Relaxed structures from a DFT study of an N vacancy near the interface of Si3N4 on the polar faces of Al0.25Ga0.75N

They can include metastable forms and reference structures, such as a clean host or a free molecule. Learned potentials proposed many of the starting structures, and made any amorphous part.

A periodic cell (Al40Ga110H42N291Si100, charge +2, net moment 1 μB), relaxed in HSE06:
583
Lattice="11.0371 11.4701 0 -11.9201 11.4701 0 -0.3003 -0.2072 23.7841" pbc="T T T"
H -4.201 10.323 0.017
H 7.241 10.32 0.042
N -1.715 12.656 0.454
N 9.774 12.651 0.526
N -0.412 18.085 0.506
N 0.01 6.587 0.592
N -2.759 15.865 0.647
N -2.32 4.39 0.696
N 2.121 8.882 0.847
N -0.914 9.664 0.827
N -7.157 11.042 0.793
N 4.325 11.09 0.795
N -4.932 13.44 0.804
N 6.557 13.442 0.803
N 3.387 14.197 0.823
N 0.305 14.982 0.807
N -5.829 16.497 0.764
N 5.645 16.499 0.771
N -1.352 21.138 0.836
N 0.74 3.485 0.896
N -3.176 7.367 0.927
N -6.234 8.031 0.92
N 5.24 8.036 0.909
N 1.201 11.877 0.94
N -8.091 14.153 0.878
N 2.655 17.274 0.95
N -3.615 18.832 0.919
N 1.682 20.358 0.85
N 3.092 5.784 0.963
N -4.005 10.414 1.002
N 7.471 10.412 1.02
N -10.274 11.866 0.98
Ga -3.179 13.956 1.23
Al -2.225 10.959 1.311
Al 9.257 10.951 1.337
Al -0.035 13.139 1.339
Ga 8.308 13.955 1.267
Ga -1.78 19.315 1.328
Al 0.415 1.646 1.409
Ga -0.543 4.84 1.433
Ga 1.781 7.029 1.385
Ga -1.349 7.848 1.358
Al 0.839 10.182 1.417
Ga -5.374 11.736 1.437
Ga 2.919 12.376 1.43
Ga -6.232 14.652 1.405
Ga 5.249 14.659 1.392
Ga 2.128 15.567 1.45
Ga -0.978 16.327 1.37
Ga -4.085 17.033 1.438
Ga 1.337 18.51 1.361
Al 0.4 21.642 1.437
Ga 2.577 4.073 1.481
Ga -3.649 5.572 1.452
Al 4.756 6.259 1.454
Ga -4.493 8.628 1.545
Ga 6.988 8.618 1.547
Ga -7.579 9.305 1.515
Ga 3.898 9.328 1.487
Ga 6.113 11.747 1.459
Ga -8.548 12.329 1.467
Al 4.315 17.735 1.459
N -2.251 10.935 3.229
N 9.229 10.926 3.247
N -3.127 13.982 3.244
N 0.366 1.739 3.308
N -0.519 4.833 3.336
N -1.379 7.838 3.309
N 0.861 10.074 3.323
N -0.085 13.223 3.256
N 8.352 13.979 3.265
N -0.961 16.311 3.287
N -1.817 19.302 3.288
N 0.423 21.535 3.342
N 2.577 4.046 3.422
N -3.654 5.545 3.372
N 4.824 6.323 3.372
N 1.731 7.104 3.376
N -7.581 9.313 3.434
N 3.896 9.319 3.413
N -5.39 11.672 3.381
N 6.09 11.674 3.392
N -8.421 12.411 3.406
N 3.05 12.428 3.374
N -6.256 14.788 3.362
N 5.22 14.791 3.35
N 2.127 15.525 3.395
N -4.093 17.01 3.36
N 4.38 17.797 3.375
N 1.287 18.577 3.362
N -4.531 8.612 3.453
N 6.949 8.605 3.452
Al 3.042 5.822 3.923
Ga -0.933 9.648 3.927
Ga -10.225 11.901 3.938
Ga 1.242 11.917 3.903
Ga -1.823 12.71 3.932
Ga 9.658 12.704 3.95
Ga -4.918 13.481 3.93
Ga 6.557 13.488 3.93
Ga -2.717 15.751 3.943
Al 2.595 17.298 3.914
Ga -1.369 21.104 3.932
Ga 0.806 3.51 3.981
Ga -2.282 4.282 3.961
Ga -0.036 6.601 3.997
Ga -3.154 7.34 3.981
Al -6.262 8.075 4.019
Al 5.215 8.073 4.006
Al 2.136 8.849 3.988
Ga -4.022 10.432 3.972
Ga 7.458 10.425 3.97
Ga -7.126 11.133 4.048
Ga 4.339 11.142 4.023
Ga -8.011 14.216 3.996
Ga 3.458 14.23 3.975
Ga 0.356 14.988 3.951
Al -5.829 16.521 3.972
Al 5.644 16.526 3.971
Ga -0.475 18.068 3.982
Ga -3.586 18.802 3.971
Al 1.698 20.313 4.002
N 3.003 5.841 5.849
N 2.555 17.316 5.841
N -1.376 1.229 5.896
N 0.779 3.542 5.93
N -2.229 4.301 5.904
N -5.372 5.048 5.855
N -0.034 6.556 5.946
N -3.147 7.362 5.914
N -6.284 8.131 5.897
N 5.195 8.128 5.886
N -9.31 8.849 5.902
N 2.161 8.851 5.891
N -0.946 9.656 5.878
N -4.054 10.457 5.924
N 7.429 10.453 5.919
N -10.217 11.928 5.906
N 1.248 11.935 5.878
N -1.824 12.701 5.889
N -4.928 13.431 5.906
N 6.547 13.436 5.895
N -8.018 14.219 5.939
N 3.45 14.227 5.916
N 0.329 15.016 5.91
N -2.667 15.772 5.898
N -5.808 16.513 5.86
N -0.472 18.026 5.936
N -3.579 18.827 5.908
N -1.376 21.116 5.881
N -7.104 11.129 5.997
N 4.364 11.131 5.973
Ga -2.713 2.5 6.502
Ga 2.574 4.048 6.52
Al -0.498 4.796 6.519
Ga -3.606 5.559 6.493
Ga -6.707 6.324 6.506
Ga 4.778 6.317 6.502
Al 1.721 7.09 6.477
Ga -1.37 7.877 6.519
Ga -4.502 8.648 6.505
Ga 6.982 8.64 6.482
Al -7.581 9.366 6.526
Al 3.894 9.364 6.497
Ga -10.638 10.143 6.547
Ga 0.828 10.152 6.528
Ga -2.269 10.922 6.539
Ga 9.225 10.918 6.525
Al -5.368 11.687 6.536
Al 6.108 11.688 6.499
Ga 3.006 12.442 6.534
Ga -0.06 13.212 6.545
Ga -3.156 13.973 6.511
Ga -6.247 14.73 6.536
Ga 5.223 14.736 6.513
Ga 2.122 15.527 6.506
Al -0.938 16.274 6.518
Ga -4.044 17.028 6.494
Al 1.28 18.565 6.486
Ga -1.802 19.341 6.525
Ga 0.393 1.736 6.558
Ga -8.459 12.434 6.572
N -2.716 2.505 8.44
N -0.492 4.781 8.413
N -3.649 5.557 8.428
N 1.723 7.089 8.369
N -4.532 8.636 8.45
N 6.957 8.63 8.432
N -7.552 9.339 8.418
N 3.925 9.329 8.39
N -5.379 11.698 8.444
N 6.099 11.696 8.401
N -0.931 16.27 8.419
N -4.09 17.035 8.439
N 1.284 18.574 8.378
N 0.427 1.707 8.529
N 2.618 4.01 8.482
N -6.655 6.326 8.466
N 4.834 6.32 8.466
N -1.38 7.918 8.459
N -10.621 10.197 8.518
N 0.843 10.2 8.507
N -2.269 10.927 8.495
N 9.234 10.926 8.473
N -8.488 12.48 8.536
N 2.978 12.482 8.499
N -0.026 13.18 8.523
N -3.16 13.986 8.459
N -6.283 14.767 8.501
N 5.184 14.767 8.47
N 2.162 15.489 8.469
N -1.81 19.386 8.472
Ga -2.285 4.309 9.024
Al -5.374 5.046 9.029
Ga -0.057 6.596 8.986
Ga -3.169 7.363 9.006
Al -6.254 8.098 9.023
Al 5.232 8.094 8.985
Ga 7.448 10.426 9.01
Ga 4.311 11.146 8.993
Ga 6.54 13.486 9.041
Ga -2.72 15.792 9.029
Ga -0.475 18.081 9.022
Ga -3.595 18.838 9.002
Ga -1.381 1.249 9.091
Ga 0.851 3.522 9.125
Ga 3.032 5.814 9.066
Ga -9.318 8.864 9.106
Ga 2.148 8.857 9.055
Ga -4.054 10.417 9.085
Ga -7.163 11.142 9.072
Al 1.276 11.936 9.139
Ga -1.833 12.718 9.105
Ga -4.935 13.48 9.094
Al -8.016 14.236 9.109
Al 3.452 14.243 9.068
Ga 0.399 14.997 9.12
Al -5.809 16.513 9.052
Ga 2.58 17.295 9.077
Ga -0.928 9.695 9.166
Al -10.194 11.931 9.165
Ga -1.345 21.171 9.17
N -5.354 5.018 10.918
N -0.052 6.626 10.902
N -3.14 7.382 10.916
N -6.265 8.095 10.911
N 5.237 8.108 10.886
N 4.276 11.064 10.938
N -3.572 18.881 10.935
N -1.398 1.315 11.037
N -2.297 4.299 10.955
N 2.986 5.854 11.02
N 2.178 8.802 11.027
N 7.468 10.441 10.967
N -7.207 11.061 11.018
N 6.588 13.465 11.003
N 3.454 14.249 10.973
N -8.008 14.256 11.016
N -2.732 15.818 10.962
N -5.79 16.502 10.962
N 2.52 17.325 11.025
N -0.46 18.129 10.952
N 0.835 3.513 11.128
N -9.295 8.817 11.076
N -4.051 10.425 11.055
N -10.225 11.936 11.088
N 1.264 11.938 11.083
N -1.85 12.788 11.056
N -4.877 13.477 11.071
N 0.37 14.984 11.126
N -0.928 9.757 11.191
N -1.341 21.237 11.188
Ga 7.001 8.652 11.448
Ga -0.525 4.855 11.51
Ga -6.697 6.283 11.54
Ga 4.79 6.311 11.542
Al 3.929 9.293 11.496
Ga 6.049 11.659 11.462
Ga -0.954 16.357 11.528
Al 0.366 1.725 11.639
Al -2.71 2.566 11.567
Ga -3.624 5.621 11.571
Al 1.636 7.051 11.563
Ga -1.388 7.895 11.585
Ga -4.494 8.601 11.557
Al -7.547 9.274 11.596
Ga -5.454 11.661 11.599
Ga 3.068 12.453 11.621
Al -0.084 13.195 11.637
Al -3.132 14.079 11.584
Ga -6.246 14.721 11.63
Ga 5.23 14.722 11.578
Ga -4.058 17.125 11.58
Ga -1.802 19.399 11.597
Ga -2.35 11.043 11.737
Ga 9.173 11.042 11.703
Ga -8.441 12.451 11.717
Al 1.232 18.557 11.672
Ga 2.615 4.078 11.789
Ga 0.931 10.118 11.784
Ga 2.158 15.545 11.758
Ga -10.517 10.136 11.862
H 0.241 1.534 13.22
H 3.543 12.586 13.231
H -0.186 12.974 13.218
N 5.802 11.418 13.308
H -8.243 12.634 13.295
N -2.651 2.857 13.397
N -0.728 5.134 13.44
N -6.472 6.101 13.438
N 1.332 7.085 13.419
N -4.496 8.26 13.44
N 4.038 8.77 13.445
N -5.809 11.584 13.438
N -2.995 14.49 13.39
N -3.423 5.737 13.492
N 5.057 6.237 13.468
N -1.498 7.772 13.477
N -7.413 8.692 13.548
N 7.009 8.654 13.476
N -1.161 16.733 13.453
N -3.871 17.384 13.52
N 0.947 18.65 13.549
N -1.911 19.373 13.506
N 5.145 14.591 13.633
N 2.512 15.749 13.632
N 2.977 4.36 13.678
N 1.564 9.79 13.723
N 8.553 11.345 13.745
N -9.88 9.86 13.816
N -2.891 11.521 13.798
N -6.329 14.7 13.78
Si -2.387 4.493 13.92
H -0.055 4.476 13.856
H -7.202 9.621 13.943
H 4.112 9.711 13.859
H 6.11 14.837 13.879
Si -2.805 16.125 13.941
H -0.509 16.056 13.881
Si -3.094 7.382 13.997
Si -5.988 7.608 14.026
H -5.349 14.939 13.968
Si -3.486 19.006 14.043
Si -0.25 6.775 14.089
Si 5.438 7.774 14.057
Si 2.348 8.268 14.067
Si 6.999 10.476 14.059
Si -0.657 18.358 14.12
Si 4.123 16.102 14.17
Si -7.345 16.216 14.216
H 0.506 2.659 14.32
H 9.329 10.922 14.305
H -2.159 11.021 14.341
Si 5.171 12.746 14.252
H -0.003 14.147 14.255
Si 1.949 19.838 14.309
Si -4.51 11.25 14.491
Si -6.263 12.901 14.495
Si 8.305 13.058 14.56
Si -3.056 13.245 14.565
N 0.57 3.398 15.031
Si 0.905 10.566 15.021
N 0.104 14.884 14.962
Si -10.527 10.647 15.119
Si 1.722 15.394 15.092
Si 2.176 3.983 15.154
N -4.62 12.912 15.177
N 6.713 12.956 15.24
N 1.153 12.211 15.363
N -10.341 12.324 15.389
N -0.759 10.627 15.523
N -1.2 22.152 15.523
N -2.3 4.301 15.594
N -2.729 15.804 15.595
N -1.402 1.805 15.701
N -5.781 7.667 15.737
N 2.902 7.782 15.681
N -3.004 7.867 15.7
N 6.698 10.331 15.747
N 4.318 11.986 15.654
N 2.885 14.21 15.67
N -3.485 19.418 15.74
N 5.652 7.883 15.768
N -4.889 10.207 15.763
N -7.23 12.035 15.781
N -1.771 13.301 15.75
N -8.558 14.35 15.801
N -0.376 6.77 15.86
N 4.279 16.277 15.911
N -0.854 18.281 15.867
Si -0.892 3.433 15.996
N 4.637 5.084 15.953
N -8.671 8.055 15.999
Si -1.299 14.938 15.994
Si -0.073 0.84 16.109
Si -0.486 12.26 16.12
Si 2.668 12.624 16.083
H -2.404 5.132 16.159
N 1.95 5.33 16.248
Si -8.848 12.743 16.163
N 1.506 16.727 16.246
Si -4.437 8.613 16.263
H -2.874 16.56 16.251
Si 7.022 8.746 16.352
Si 6.027 11.912 16.437
Si 3.407 6.229 16.48
N 1.386 9.872 16.611
Si -1.655 7.588 16.729
Si -7.1 7.945 16.724
N -10.171 10.05 16.755
Si -6.206 10.897 16.756
Si 4.065 14.783 16.766
Si -2.128 19.085 16.766
Si 2.692 8.926 16.87
Si 0.482 5.723 17.043
H -5.609 13.72 16.953
Si -7.512 15.065 16.951
Si 3.016 16.859 17.032
Si 0.04 17.231 16.989
Si -0.266 10.166 17.13
Si -0.783 21.704 17.147
N -7.228 9.597 17.345
Si -8.956 9.173 17.442
H 6.167 14.252 17.393
N -0.87 15.702 17.436
N -0.432 4.173 17.454
N 5.281 13.744 17.466
H -4.681 6.099 17.649
N -6.329 13.985 17.628
H -5.178 17.591 17.702
N -0.108 0.366 17.848
N -1.091 8.897 17.784
N -0.481 11.757 17.838
N -9.285 12.778 17.815
N 2.331 12.783 17.763
N -1.592 20.411 17.79
N -2.078 6.434 17.916
N -2.581 17.924 17.941
N 3.627 18.173 17.92
N -4.384 8.798 17.98
N 7.186 8.954 18.019
N -5.087 11.628 18.01
N 3.085 15.455 18.021
N 6.686 11.824 18.078
H -9.913 12.043 18.102
N 3.347 3.99 18.232
N 3.785 6.616 18.155
H 1.981 11.978 18.261
H -3.152 13.556 18.429
N 0.121 18.21 18.43
N 0.599 6.709 18.503
Si -3.56 6.008 18.599
Si -4.097 10.389 18.713
Si -4.061 17.5 18.665
Si 3.618 8.19 18.796
Si 7.529 10.499 18.763
Si 2.258 14.185 18.767
Si -1.479 3.869 18.862
N -2.26 13.663 18.905
Si -9.296 14.079 18.895
Si -1.892 15.357 18.863
N -1.824 2.2 19.038
Si -6.05 12.746 18.987
Si 5.555 12.82 19.024
N -3.187 4.424 19.132
Si -0.941 6.481 19.221
N -9.361 8.819 19.173
Si -1.512 12.151 19.238
N -3.624 15.914 19.176
Si -1.391 17.968 19.218
Si -1.019 0.713 19.31
Si 3.81 5.248 19.275
N -2.459 10.669 19.302
H 8.238 13.601 19.3
N 9.11 10.706 19.388
Si -4.96 8.141 19.539
Si 6.57 8.326 19.511
Si -1.324 9.279 19.488
Si -1.763 20.759 19.498
Si 3.819 17.782 19.645
N 2.198 8.553 19.685
N 4.899 8.517 19.782
N -6.948 11.375 19.799
N 4.612 11.535 19.765
N 0.841 14.476 19.752
Si 1.137 18.715 19.764
N 1.201 2.87 19.868
N -0.646 4.928 19.932
N -1.026 16.426 19.904
Si 1.505 7.022 20.027
N 3.321 13.808 20.033
N -6.589 16.154 19.996
N 4.959 16.421 20.014
N -3.976 6.856 20.068
N -6.571 7.944 20.086
N -8.144 13.686 20.082
N 2.109 17.319 20.076
N -4.533 18.424 20.094
N 2.356 5.528 20.23
N -1.571 7.756 20.169
N -4.809 9.763 20.154
N 6.797 9.929 20.208
N 5.945 14.045 20.186
N -2.066 19.236 20.152
Si -4.413 4.162 20.293
N -5.476 13.823 20.269
Si -4.863 15.448 20.253
Si -9.74 10.006 20.439
N -9.788 11.723 20.396
N 1.74 11.75 20.357
Si 0.659 16.102 20.424
Si 0.947 4.467 20.525
N 0.016 9.852 20.484
N -0.437 21.298 20.48
Si -6.672 9.733 20.642
Si 1.767 10.013 20.59
Si 4.419 14.889 20.611
Si 4.96 10.044 20.662
Si -8.158 12.102 20.703
Si 3.355 12.229 20.682
Si -6.978 14.632 20.74
H -0.343 10.712 20.921
Si 0.712 13.058 20.867
Si 1.131 1.504 20.999
N -0.906 12.397 20.959
H -0.803 22.104 21.004
N -0.468 0.862 21.091
Si -2.788 7.356 21.316
Si -3.259 18.858 21.319
H -0.294 19.673 21.336
N 0.232 18.8 21.37
H 0.154 8.148 21.466
N -8.308 9.863 21.519
N 0.629 7.249 21.552
N 3.268 10.043 21.56
Si -4.197 10.076 21.763
Si 7.369 10.152 21.824
N -4.155 4.343 22.032
N -3.523 11.723 21.991
N -4.607 15.777 21.988
N 7.974 11.789 22.077
N 0.308 16.277 22.139
N 0.652 4.739 22.23
N -1.985 6 22.241
N -3.271 8.723 22.168
N 8.226 8.752 22.206
N -5.925 10.126 22.248
H -4.341 12.299 22.214
N -2.41 17.486 22.181
H 5.397 6.084 22.342
N 5.634 10.285 22.281
N 3.695 12.485 22.343
N -7.373 15.015 22.349
N 4.051 15.174 22.264
Si -1.634 1.233 22.444
N -1.399 2.988 22.429
H -6.004 6.176 22.405
N -7.856 12.353 22.373
Si -2.1 12.706 22.358
N 1.233 13.768 22.358
N -1.827 14.484 22.352
N 1.666 2.252 22.458
H 7.18 12.293 22.483
Si -0.632 17.687 22.467
Si -0.249 6.155 22.587
Si -2.551 4.372 22.71
Si -2.989 15.855 22.655
Si -7.401 10.78 22.834
Si -6.171 16.194 22.799
Si 5.311 16.252 22.807
Si 4.127 10.916 22.852
Si 2.981 13.927 22.886
Si -0.083 14.802 22.867
Si 0.336 3.276 22.97
Si -8.507 13.821 22.951
H 1.885 8.647 23.612
H -1.269 9.429 23.589
H 1.455 20.15 23.615
H -1.695 20.921 23.599
H -3.521 7.316 23.701
H -6.509 7.876 23.686
H 4.969 7.864 23.674
H -3.965 18.788 23.695
